crystal & symmetry & functional & remark & result \\
\hline
CaCoRuGe2 & I-4m2 & DFT-PBEsol & - & C$_{33}$ 164.4 GPa; C$_{44}$ 56.57 GPa; Hill-averaged Poisson ratio 0.283; longitudinal sound speed in the polycrystalline material 5.246 km s⁻¹; transverse acoustic velocity v$_T$ in polycrystalline form 2.884 km s⁻¹; elastic-constant Debye temperature T$_D$ 373.9 K \\
PtLaAsO$_6$ & P312, #149 & HISS & - & C$_{33}$ 223.8 GPa; C$_{44}$ 70.20 GPa; Hill-averaged Poisson ratio 0.328; longitudinal sound speed in the polycrystalline material 6.111 km s⁻¹; transverse acoustic velocity v$_T$ in polycrystalline form 3.091 km s⁻¹; elastic-constant Debye temperature T$_D$ 442.3 K \\
Ga$_3$ZnBa & I4mm, #107 & DFT-PBEsol & - & C$_{33}$ 90.21 GPa; C$_{44}$ 45.28 GPa; Hill-averaged Poisson ratio 0.234; longitudinal sound speed in the polycrystalline material 3.984 km s⁻¹; transverse acoustic velocity v$_T$ in polycrystalline form 2.349 km s⁻¹; elastic-constant Debye temperature T$_D$ 279.0 K \\
GaRuCa$_2$N & P4/mmm, #123 & DFT-HSE06 & - & C$_{33}$ 384.1 GPa; C$_{44}$ 54.72 GPa; Hill-averaged Poisson ratio 0.249; longitudinal sound speed in the polycrystalline material 5.709 km s⁻¹; transverse acoustic velocity v$_T$ in polycrystalline form 3.299 km s⁻¹; elastic-constant Debye temperature T$_D$ 411.2 K \\
WNi8 & I4/mmm & DFT-PBEsol & - & C$_{33}$ 331.4 GPa; C$_{44}$ 148.7 GPa; Hill-averaged Poisson ratio 0.317; longitudinal sound speed in the polycrystalline material 5.899 km s⁻¹; transverse acoustic velocity v$_T$ in polycrystalline form 3.051 km s⁻¹; elastic-constant Debye temperature T$_D$ 459.3 K \\
Sn$_2$Zn$_2$LaBa & P$\bar{3}$m1, #164 & DFT-PBEsol & - & C$_{33}$ 60.94 GPa; C$_{44}$ 32.00 GPa; unscreened plasma energy averaged over polarisation directions 2.324 eV; basal-plane Drude plasma energy ħω_p 2.793 eV; ρ$_{0λ}$ averaged over transport directions 30.73 10⁻¹⁶ Ω m²; ρλ perpendicular to the c-axis 21.24 10⁻¹⁶ Ω m² \\
ZrHfB$_4$ & P6/mmm, #191 & DFT-PBEsol & - & C$_{33}$ 468.6 GPa; C$_{44}$ 271.6 GPa; Hill-averaged Poisson ratio 0.133; longitudinal sound speed in the polycrystalline material 8.237 km s⁻¹; transverse acoustic velocity v$_T$ in polycrystalline form 5.361 km s⁻¹; elastic-constant Debye temperature T$_D$ 814.8 K \\
VTaB$_4$ & P6/mmm, #191 & DFT-PBEsol & - & C$_{33}$ 488.6 GPa; C$_{44}$ 238.9 GPa; Hill-averaged Poisson ratio 0.196; longitudinal sound speed in the polycrystalline material 8.264 km s⁻¹; transverse acoustic velocity v$_T$ in polycrystalline form 5.084 km s⁻¹; elastic-constant Debye temperature T$_D$ 822.4 K \\
Mo$_2$VTa$_2$ & R$\bar{3}$m, #166 & HISS & - & C$_{33}$ 281.8 GPa; C$_{44}$ 99.54 GPa; Hill-averaged Poisson ratio 0.367; longitudinal sound speed in the polycrystalline material 5.112 km s⁻¹; transverse acoustic velocity v$_T$ in polycrystalline form 2.346 km s⁻¹; elastic-constant Debye temperature T$_D$ 313.5 K \\
TiAs2O6Cl2 & P-3 & rVV10 & - & C$_{33}$ 16.95 GPa; C$_{44}$ 8.69 GPa; Hill-averaged Poisson ratio 0.135 \\
ZnZr6Sn & P-6m2 & DFT-PBEsol & - & C$_{33}$ 190.4 GPa; C$_{44}$ 43.60 GPa; Hill-averaged Poisson ratio 0.322; longitudinal sound speed in the polycrystalline material 4.744 km s⁻¹; transverse acoustic velocity v$_T$ in polycrystalline form 2.430 km s⁻¹; elastic-constant Debye temperature T$_D$ 294.8 K \\
In$_5$CoLu & P4/mmm, #123 & DFT-HSE06 & - & C$_{33}$ 127.8 GPa; C$_{44}$ 32.34 GPa; Hill-averaged Poisson ratio 0.292; longitudinal sound speed in the polycrystalline material 3.776 km s⁻¹; transverse acoustic velocity v$_T$ in polycrystalline form 2.048 km s⁻¹; elastic-constant Debye temperature T$_D$ 244.5 K \\
InSc$_4$B$_2$S & P$\bar{6}$m2, #187 & DFT-PBEsol & - & C$_{33}$ 188.1 GPa; C$_{44}$ 54.42 GPa; Hill-averaged Poisson ratio 0.312; longitudinal sound speed in the polycrystalline material 5.742 km s⁻¹; transverse acoustic velocity v$_T$ in polycrystalline form 3.000 km s⁻¹; elastic-constant Debye temperature T$_D$ 384.3 K \\
NbWTiC$_3$ & P3m1, #156 & HISS & - & C$_{33}$ 636.3 GPa; C$_{44}$ 264.7 GPa; Hill-averaged Poisson ratio 0.218; longitudinal sound speed in the polycrystalline material 8.376 km s⁻¹; transverse acoustic velocity v$_T$ in polycrystalline form 5.031 km s⁻¹; elastic-constant Debye temperature T$_D$ 762.0 K \\
Sc$_2$SbBi & P6$_3$/mmc, #194 & DFT-HSE06 & - & C$_{33}$ 114.1 GPa; C$_{44}$ 56.32 GPa; Hill-averaged Poisson ratio 0.251; longitudinal sound speed in the polycrystalline material 4.294 km s⁻¹; transverse acoustic velocity v$_T$ in polycrystalline form 2.477 km s⁻¹; elastic-constant Debye temperature T$_D$ 275.2 K \\
Ni$_2$PtFeN & P4/mmm, #123 & DFT-PBEsol & not the ground state & C$_{33}$ 387.8 GPa; C$_{44}$ 81.69 GPa; highest zone-center phonon frequency of the computed cell 645.0 1/cm; largest atomic spin magnetic moment 2.477 μB; Hill-averaged Poisson ratio 0.347; longitudinal sound speed in the polycrystalline material 5.544 km s⁻¹ \\
GaMnSi & I4/mmm, #139 & DFT-HSE06 & - & C$_{33}$ 312.9 GPa; C$_{44}$ 60.65 GPa; Hill-averaged Poisson ratio 0.254; longitudinal sound speed in the polycrystalline material 6.574 km s⁻¹; transverse acoustic velocity v$_T$ in polycrystalline form 3.777 km s⁻¹; elastic-constant Debye temperature T$_D$ 529.5 K \\
KSr2Ca3 & P4/mmm & DFT-PBEsol & - & C$_{33}$ 16.91 GPa; C$_{44}$ 10.04 GPa; ħω_p,c 2.159 eV; ρ$_{0λ}$ averaged over transport directions 28.75 10⁻¹⁶ Ω m²; ρλ along the c-axis 35.03 10⁻¹⁶ Ω m²; Hill-averaged Poisson ratio 0.276 \\
Pd$_2$ReTi$_3$ & P4/mmm, #123 & DFT-HSE06 & - & C$_{33}$ 228.6 GPa; C$_{44}$ 36.36 GPa; Hill-averaged Poisson ratio 0.378; longitudinal sound speed in the polycrystalline material 5.065 km s⁻¹; transverse acoustic velocity v$_T$ in polycrystalline form 2.245 km s⁻¹; elastic-constant Debye temperature T$_D$ 302.6 K \\
NbLu$_2$KO$_6$ & R3, #146 & HSE03+SOC & - & C$_{33}$ 182.0 GPa; C$_{44}$ 48.91 GPa; Hill-averaged Poisson ratio 0.305; longitudinal sound speed in the polycrystalline material 5.414 km s⁻¹; transverse acoustic velocity v$_T$ in polycrystalline form 2.865 km s⁻¹; elastic-constant Debye temperature T$_D$ 394.4 K \\
KBiNb2O6 & P4mm & DFT-PBEsol & - & C$_{33}$ 369.5 GPa; C$_{44}$ 29.02 GPa; Hill-averaged Poisson ratio 0.337; longitudinal sound speed in the polycrystalline material 5.866 km s⁻¹; transverse acoustic velocity v$_T$ in polycrystalline form 2.909 km s⁻¹; elastic-constant Debye temperature T$_D$ 410.9 K \\
Ge3C & R-3m & DFT-r2SCAN & - & C$_{33}$ 245.7 GPa; C$_{44}$ 63.35 GPa; Hill-averaged Poisson ratio 0.228; H$_V$ (empirical estimate) 9.819 GPa; longitudinal sound speed in the polycrystalline material 5.776 km s⁻¹; transverse acoustic velocity v$_T$ in polycrystalline form 3.431 km s⁻¹ \\
AgRuTi$_4$ & P4/mmm, #123 & DFT-HSE06 & - & C$_{33}$ 185.3 GPa; C$_{44}$ 87.23 GPa; Hill-averaged Poisson ratio 0.259; longitudinal sound speed in the polycrystalline material 6.036 km s⁻¹; transverse acoustic velocity v$_T$ in polycrystalline form 3.440 km s⁻¹; elastic-constant Debye temperature T$_D$ 450.1 K \\
Zr4Si2CN & P-3m1 & DFT-PBEsol & - & C$_{33}$ 299.5 GPa; C$_{44}$ 132.9 GPa; Hill-averaged Poisson ratio 0.251; longitudinal sound speed in the polycrystalline material 7.131 km s⁻¹; transverse acoustic velocity v$_T$ in polycrystalline form 4.113 km s⁻¹; elastic-constant Debye temperature T$_D$ 545.9 K \\